We ran DFT (PBEsol) on Cd₆MgSe₆Te in R3m and found that its lowest q = 0 optical phonon frequency ν_opt (minus sign if imaginary) is 17.82 cm-1.
We ran PET-OMAD-S (machine-learned potential) on AlZnAsSe in R3m (-1% biaxial strain in the (0001) plane) and found that its E_strained − E_unstrained is 2.004 meV/atom and its mean in-plane stress σ_∥ (positive = tensile) is -1.431 GPa.